DFT results

crystal	space group	system	measured	method	remark	result
In5GaAs2Sb4	Pm	P substituting for Sb (site 4 of 4), 1 in 8	-	r²SCAN	-	unit-cell parameter a 7.105 angstrom; cell length b 4.072 angstrom; cell parameter along the c axis 10.43 angstrom; mean dopant–neighbour distance over the 6 closest atoms 2.784 angstrom; volume change per atom -2.248 %
monoclinic Sn<sub>7</sub>Si<sub>5</sub>	Pm	neutral missing Si atom (site 4 of 5), supercell of 24 atoms	-	HSE06	-	computed HOMO-LUMO energy gap ΔE<sub>HL</sub> 0.000 eV
trigonal Ta<sub>4</sub>Al<sub>2</sub>CN	P-3m1	-	-	HSE06	doubtful: it includes the strain energy of another functional's geometry	E<sub>f</sub> -0.69 eV atom⁻¹
(1 0 0) tetragonal In<sub>4</sub>GaAs<sub>5</sub> surface	I-4	19.0-Å-thick slab	-	PBEsol+D3	doubtful: it includes the strain energy of another functional's geometry	surface energy σ 0.96 J m-2
(1 1 0) tetragonal Zr<sub>2</sub>Ti<sub>2</sub>CrN<sub>5</sub> surface	I4/mmm	8.7-Å-thick slab	-	r2SCAN+rVV10	-	computed band gap 0.00 eV
CuMn2S4	I41/amd	Zn substituting for Mn, 1 in 8	-	HSE06	-	substitution energy 1.07 eV
hexagonal Co<sub>2</sub>Al<sub>5</sub>	P6<sub>3</sub>/mmc	-	formation enthalpy = -294 kJ/mol (ε)	MS0	doubtful: it includes the strain energy of another functional's geometry	E<sub>f</sub> -0.46 eV atom⁻¹
Sc3RuCo2Sn3	P-62m	(10-10) surface, 19.2 Å film	-	vdW-DF2	doubtful: it includes the strain energy of another functional's geometry	surface energy σ 1.04 J m-2
MgHg3Te4	R3m	(11-20) surface, 6.9 Å film	-	PBEsol+D3(BJ)	-	computed direct band gap 1.343 eV
rhombohedral HfFeNi<sub>4</sub>	R3m	-	-	PET-OMat-S (machine-learned potential)	-	E<sub>f</sub> -0.28 eV atom⁻¹
pilsenite (Bi<sub>4</sub>Te<sub>3</sub>)	R-3m	Cd-for-Bi substitution (3-fold site), 1 in every 16 substituted	-	LDA	doubtful: it includes the strain energy of another functional's geometry	substitution energy 1.10 eV
α-gadolinium(III) sulfide	-	-	Gd2S3 (phase not stated): band gap = 2.55 eV	TM	-	computed band gap 0.51 eV